Calculated properties

| formula | space group | case | method | remark | DOS within ~0.4 eV of EF [states/eV per atom] |
|---|---|---|---|---|---|
| tetragonal Al₂Ru₃Mo | P4/mmm | Ni_Al, 1 of 8 replaced | HSE06 | - | 0.510 |
| tetragonal Cu₂RuTa | I4/mmm | - | HSE06 | - | 0.288 |
| tetragonal Cu₃Ni | I4/mmm | Pd_Ni, 1 of 8 replaced | r²SCAN | - | 0.530 |
| CaAg2Zn2 | I4/mmm | neutral Zn vacancy, 25-atom cell | r2SCAN+D3(BJ)-ATM | - | 0.426 |
| TiTaMo2 | P4mm | - | HSE06 | - | 0.813 |
| orthorhombic Zn₅Pd₆Mg | Cmmm | Mg_Zn⁰ (site 3 of 3), 36-atom supercell | r2SCAN+SOC | - | 0.247 |
| hexagonal IrRu₉ | P6̄m2 | Au_Ru (site 3 of 5), with 11.1% gold | HSE06 | doubtful: the average over energy may be far from the value at the Fermi level itself, and can even change the other way | 0.636 |
| cubic CuPt₇ | Fm3̄m | Pb_Pt (next to 2 Cu and 10 Pt), with 14.3% lead | AM05 | - | 0.727 |